1. 3R-MoSSe in R3m, sheet, 5 layers: DFT (LDA) (remark: doubtful) work function 5.87 eV
2. A15 Ta, (0 0 1) surface, 8.5 Å film: PBE+rVV10L (remark: doubtful: it includes the strain energy of another functional's geometry) surface energy 3.02 J/m² [expt.: Ta (phase not stated): mean surface energy 2.5 J/m² (at melting point)]
3. YSc₄N₅ in R-3m, C(N) (site 2 of 3), 1 in 15: DFT (PBEsol) lattice constant a 3.228 Å, lattice constant c 39.50 Å, mean distance from the doped site to its 6 nearest neighbours 2.286 Å, change in volume per atom 0.861 %
4. sinoite (Si₂N₂O), (0 1 0) surface, 5.5 Å film: DFT (PBE) (remark: doubtful: it includes the strain energy of another functional's geometry) surface energy 2.03 J/m²
5. SiGe in P3m1, neutral Si vacancy, 36-atom cell: DFT (LDA) mean outward shift of the defect site's first shell of neighbours -0.218 Å, largest shift of a host atom 0.299 Å
6. Hf₃ZrO₈ in P-42m, V(Zr)⁰, 48-atom cell, from the pure elements: DFT (PBE) formation energy 13.22 eV
7. HfTiN₂ in P4/mmm, (1 1 0) surface, 8.8 Å film: RPBE (remark: doubtful: it includes the strain energy of another functional's geometry) surface energy 1.09 J/m²
8. BiSbSeTe₂, P(Te) (site 2 of 4) in a sheet, 1 in 8: PBE+D3(BJ) (remark: doubtful) work function 5.11 eV